Computed values

Compound & System & Theory & Remark & ΔE$_{seg}$ (bulk Cu substitutional reference, negative = exothermic segregation) [eV] \\
\hline
Pd at the Σ9 (221)[1-10] symmetric tilt grain boundary in fcc Cu & substituting for Cu 2.2 Å from the boundary plane, one solute atom per 0.77 nm² & DFT (r2SCAN) & this method missed its lab check & -0.02 \\